Calculated properties

compound; symmetry; theory; remark; result
LaY2In2; P4/mbm; r²SCAN; metallic, and in good metals electrons carry most of the heat; "bulk modulus divided by modulus of rigidity 1.84; longitudinal acoustic velocity 3.85 km s⁻¹; transverse sound velocity 2.16 km s⁻¹; average elastic wave velocity v_m 2.41 km s⁻¹; Debye temperature T_D 231 K; κ_L,min 0.47 W/mK"
BaS6; Pbca; r2SCAN with spin–orbit coupling; -; "VB spin splitting 0.00 meV; k-linear spin-splitting coefficient of the valence band 0.00 eV Å; spin splitting of the conduction band 0.00 meV; spin-splitting coefficient α for conduction electrons 0.00 eV Å"
HfPd3Al2; P-3m1; r²SCAN; -; "hyperbolic window width 0.00 eV; mean ε2 over 800–2500 nm (interband only, no Drude term) 32"
TlPbBiS3; P2_1/m; r2SCAN+rVV10; -; "b-axis electron effective mass 0.19 mₑ; electron effective mass in a direction tilted 7 degrees from the perpendicular to the ab plane 0.21 mₑ; electron effective mass at 7° from the a axis 0.30 mₑ"
CuHf2S4; Fd-3m; r²SCAN; -; "Drude plasma energy ħΩ_p 3.41 eV; √⟨v_F²⟩ 5.02 ×10⁵ m/s; ρλ 21.7 ×10⁻¹⁶ Ω m²"
LiHgBr3; Cmc2_1; r2SCAN+rVV10; -; "per-atom electron population of the occupied Hg(5d) states 10; mean energy of the filled mercury 5d states measured from the valence band edge -5.61 eV; per-atom electron population of the occupied Br(4p) states 5.6; mean energy of the filled bromine 4p states measured from the valence band edge -1.47 eV"
LiAuO2; I4122; r²SCAN; -; "modulus of the oxygen nuclear quadrupole coupling e²Qq/h 8.97 MHz; frequency of the uppermost O NQR line 2.47 MHz"
La2Pd4Si3P; P4mm; r²SCAN; -; "ħω_p (intraband, unscreened) 4.60 eV; lowest bare plasma energy over all polarisations 4.15 eV; lowest plasmon energy 14.67 eV; solar-weighted absorptance of an optically thick sample 46 %; visible transmittance T_vis at a film thickness of 10 nm 38 %; hyperbolic window width 0.00 eV"
Ba3AgUS6; R-3c; r2SCAN+rVV10; -; "EFG V_zz (S) 2.25 ×10²¹ V/m²; asymmetry parameter η of the S EFG tensor 0.77; modulus of the sulfur nuclear quadrupole coupling e²Qq/h 3.78 MHz; frequency of the uppermost S NQR line 2.07 MHz"
Ta5Mo4Co; P4/mmm; r²SCAN; -; "average Bader volume of Ta 15.4 Å³; average Bader volume of Mo 17.6 Å³; average Bader volume of Co 15.1 Å³"
Ca5Bi; Cmmm; r²SCAN; -; "small-sphere absorption in water over the 400–700 nm range 28 μm²/μm³; small-sphere absorption in water over the 700–1350 nm range 8.1 μm²/μm³"
Ca2Ge2Si; C2/m; r²SCAN; -; "per-atom electron population of the occupied Ge(4s) states 1.5; occupied Ge 4s band centre relative to E_F -8.68 eV; per-atom electron population of the occupied Ge(4p) states 3.4; occupied Ge 4p band centre relative to E_F -2.90 eV; per-atom electron population of the occupied Si(3p) states 3.2; occupied Si 3p band centre relative to E_F -3.32 eV"
C15H19ClN2OS; P-1; r2SCAN+rVV10; -; "average net Bader charge per C atom 0.20 e; average net Bader charge per H atom 0.06 e; average net Bader charge per O atom -1.21 e; average net Bader charge per N atom -1.27 e; average net Bader charge per S atom -0.07 e; average net Bader charge per Cl atom -0.25 e"
LaTaVGe2; I-4m2; r²SCAN; -; maximum ρλ over the transport axes 52.2 ×10⁻¹⁶ Ω m²
Y6AgGe2S14; P1; r²SCAN; -; "valence-band hole effective mass at an angle of 19° to the reciprocal axis c* 2.4 mₑ; hole mass 10° off [1−10] 4.3 mₑ; hole effective mass m_h* at 30° from the (100) normal 21 mₑ"
Hf2Nb2Au; I4/mmm; r²SCAN; metallic, and in good metals electrons carry most of the heat; "bulk modulus divided by modulus of rigidity 2.76; longitudinal acoustic velocity 4.20 km s⁻¹; transverse sound velocity 2.08 km s⁻¹; average elastic wave velocity v_m 2.33 km s⁻¹; Debye temperature T_D 259 K; κ_L,min 0.65 W/mK"
Ca2PtCuN; P4/mmm; r²SCAN; -; "small-sphere absorption in water over the 400–700 nm range 16 μm²/μm³; small-sphere absorption in water over the 700–1350 nm range 2.6 μm²/μm³"
Ti4BiSb; I4mm; r²SCAN; -; "average net Bader charge per Ti atom 0.85 e; average net Bader charge per Bi atom -1.63 e; average net Bader charge per Sb atom -1.77 e"
PtAg2; P-3m1; r²SCAN; -; ΔE_f -0.06 eV atom⁻¹
Zn3GaO4; I-42m; r²SCAN; -; "spectral position of the reflectivity minimum 500 nm; reflectivity at the dip 0.0 %"
MgZrAgSn; Pmmm; r²SCAN; -; "imaginary dielectric function ε_2 (interband only) at 3 eV 13; imaginary dielectric function ε_2 (interband only) at 5 eV 11"
BiGaO3; Pmc2_1; r²SCAN; -; bulk modulus B_0 104 GPa
TiTa4; R-3m; r²SCAN; -; "unsigned on-site spin magnetic moment (Ti, w/ SOC) 0.31 μB; total spin magnetization with SOC 0.45 μB per formula unit"
Sr3CoN3; P6_3/m; r²SCAN; -; "modulus of the cobalt nuclear quadrupole coupling e²Qq/h 99.7 MHz; frequency of the uppermost Co NQR line 21.4 MHz; EFG V_zz (N) -1.77 ×10²¹ V/m²; asymmetry parameter η of the N EFG tensor 0.52; modulus of the nitrogen nuclear quadrupole coupling e²Qq/h 0.877 MHz; frequency of the uppermost N NQR line 0.773 MHz"